First-principles data

[r2SCAN meta-GGA] Ni₈Ge (space group I4/mmm), neutral hydrogen in an interstitial position (Hᵢ), 27-atom cell: DOS near EF (about ±0.4 eV) = 0.990 states/eV per atom, net spin magnetisation per cell = 11.29 μB, largest atomic spin magnetic moment = 0.597 μB
[PBEsol+D3] Cu2CdSiS3Te (space group Cm), Bi substituting for S (site 1 of 2), 1 in 12 (remark: doubtful): net spin magnetisation per cell = 0.015 μB, largest atomic spin magnetic moment = 0.002 μB
[HSE06 hybrid DFT] YMnC₂ (space group P6₃/mmc), (112̄0) slab, 8.4 Å film: magnetic moment per atom = 0.7 μB per atom
[HSE06 hybrid DFT] Ba₃Ta₂TiO₉ (space group P3̄m1), sulfur at the oxygen position (S_O) (next to 2 Ta), 1 in 27: DOS near EF (about ±0.4 eV) = 0.214 states/eV per atom
[r2SCAN meta-GGA] Cr₃CN (space group Cmcm): average volume per atom = 9 A^3/atom
[MACE-MPA-0 (machine-learned potential)] V2MoAu (space group P4/mmm), Zn substituting for Au, 1 in 8: substitution energy = 0.0 eV
[MVS] PtTe2 (space group P-3m1), Cd substituting for Pt, 1 in 9: DOS near EF (about ±0.4 eV) = 0.327 states/eV per atom
[TPSS] Ta3Nb2Au (space group P4/mmm), neutral Au vacancy, 24-atom cell, from the pure elements (remark: doubtful: it includes the strain energy of another functional's geometry): formation enthalpy = 2.5 eV
[r2SCAN meta-GGA] ZrTa3Ir4Si4 (space group Pm), neutral Ta vacancy (next to 6 Ir, 5 Si, 2 Ta and 2 Zr), 24-atom cell, from the pure elements: formation enthalpy = 3.0 eV
[HSE06 hybrid DFT] ordered In₀.₂Al₀.₄Ga₀.₄Sb (space group Imm2): hole effective mass (harmonic mean over directions) = 0.140 mₑ, median optical transition energy E_med = 3.872 eV
[HSE06 hybrid DFT] Ag9Zn2Al (space group P4/mmm), neutral Ag vacancy (site 3 of 4), 24-atom cell, from the pure elements (remark: doubtful: it includes the strain energy of another functional's geometry): formation enthalpy = 0.6 eV
[r2SCAN meta-GGA] Mg₃Ir₂Ag (space group P4/mmm), (110) slab, 6.7 Å film: work function φ = 4.3 eV
[DFT (PBEsol)] Y₅Bi₄Se (space group I4/m), (110) slab, 6.9 Å film: work function φ = 3.9 eV
[rev-vdW-DF2] LiSnBr₃ (space group R3c), (112̄0) slab, 7.2 Å film: valence band maximum below the vacuum level = 6.4 eV
[DFT (PBEsol)] ordered W₀.₅Mo₀.₅Ge (space group P6̄m2), (112̄0) slab, 11.1 Å film: E_surf = 2.4 J m⁻²
[r²SCAN+D3(BJ)+SOC] CaBiS₂Br (space group C2/m), (010) slab, 4.0 Å film (remark: doubtful: it includes the strain energy of another functional's geometry): E_surf = 0.4 J m⁻²
[MS-PBEl] ordered In₀.₅Ga₀.₅P (space group P4̄m2), neutral phosphorus-on-indium antisite defect (P_In) (site 1 of 2), 32-atom cell, from the pure elements (remark: doubtful: it includes the strain energy of another functional's geometry): formation enthalpy = 2.1 eV
[r²SCAN+rVV10] PbN3Br (space group Pnma): electron band mass = 0.58 mₑ
[r2SCAN meta-GGA] chalcopyrite ZnSnN₂, (110) slab, 5.0 Å film: electron affinity = 4.7 eV
[DFT (PBEsol)] Au₅Ag₄ (space group I4/mmm), gallium at the gold position (Ga_Au) (next to 4 Ag and 8 Au), 1 in 15 (remark: doubtful): DOS near EF (about ±0.4 eV) = 0.304 states/eV per atom
[MACE-MPA-0 (machine-learned potential)] FeCu₂Co₂Pt₄ (space group Cm): average volume per atom = 14 A^3/atom
[DFT (PBEsol)] OsSi₂ (space group Cmce): theoretical largest Eg near the Fermi energy = 0.786 eV, theoretical HOMO-LUMO gap = 0.786 eV [experiment: band gap = 1.4 eV (orthorhombic)]
[HISS] ordered Cd₀.₂Zn₀.₈S₀.₈Se₀.₂ (space group I4̄m2), (100) slab, 3.9 Å film: valence band maximum below the vacuum level = 6.9 eV
[SevenNet-0 (machine-learned potential)] MgScPd₄Ga₂ (space group R3̄m): average volume per atom = 16 A^3/atom